Computed values

InAl4P3As2 (space group Imm2)
functional: PET-MAD-S 1.6 (machine-learned potential)
θD^el: 399.6 K

VRuCoPt (space group Pmmm), neutral Pt vacancy, 32-atom cell, from the pure elements
functional: HSE06
remark: doubtful: it includes the strain energy of another functional's geometry
E_form: 3.95 eV

Ti3MoCo2Si3 (space group Amm2)
functional: r2SCAN+rVV10
DOS within ~0.2 eV of EF: 0.538 states/eV per atom

ScHfPd6 (space group P63/mmc), La substituting for Sc, 1 in 4
functional: r2SCAN
unit-cell parameter a: 5.658 angstrom
unit-cell edge length c: 9.283 angstrom
⟨d⟩ from the doped site to its 12 NNs: 2.887 angstrom
lattice volume change on a per-atom basis: 2.121 %

Hf1 Pd3 Se1 Te7 (space group No. 156), nickel at the palladium position (site 3 of 3), 1-in-9 replacement
functional: BEEF-vdW
remark: doubtful: it includes the strain energy of another functional's geometry
substitution energy: 0.18 eV

Al3 Ir1 Rh2 (space group No. 123), (101) slab, film thickness 11.3 Å
functional: HSE06
theoretical energy gap: 0.00 eV

As3 Ga4 In3 P4 (space group No. 160), neutral antisite indium on the arsenic sublattice (next to 1 Ga and 3 In), 42-site supercell
functional: HSE06
remark: doubtful: the moment doesn't fit the electron count, so bands are partly filled on this k-mesh
theoretical occupied-unoccupied gap: 0.000 eV
cell spin magnetic moment: 1 μ_B
largest atomic spin magnetic moment: 0.161 μ_B

Li1 Pb1 Rh1 Zr1 (space group No. 216)
functional: PBEsol
remark: doubtful
directionally averaged hole effective mass (harmonic mean): 0.916 mₑ

ZrTa5Ru6 (space group P2/m), (001) surface, 13.6 Å film
functional: rMS-RPBEl
work function: 4.46 eV

SnCl2 (tin(II) chloride) (space group No. 12), freestanding sheet, 1 ML
functional: HSE12
E_vac − E_CBM: 3.65 eV

Ta2Si (space group Pnma), (100) surface, 10.1 Å film
functional: MS-PBEl
DOS within ~0.2 eV of EF: 0.627 states/eV per atom

orthorhombic CuGeO3 (space group Pmma), sheet, 2 layers
functional: r2SCAN+D3(BJ)
remark: not the ground state
E_vac − E_CBM: 5.90 eV